Calculated properties

Within DFT (PBEsol), Ru diffusion along the symmetrical [1$\bar{1}$0] tilt boundary (Σ = 3, (112) boundary plane) in face-centred cubic Cu (remark: the same calculation in r2SCAN missed its lab check; may depend on the cell's width) is found to have a migration barrier of the Ru interstitial or interstitialcy (along [1-10]) of 1.00 eV.
Within DFT (PBEsol), Ru diffusion along the Σ5 (310)[001] symmetric tilt grain boundary in fcc Ir (remark: the same calculation in r2SCAN missed its lab check) is found to have a migration barrier of the Ru interstitial or interstitialcy (along [001]) of 0.71 eV and a migration barrier of the Ru interstitial or interstitialcy (along [1-30]) of 0.70 eV.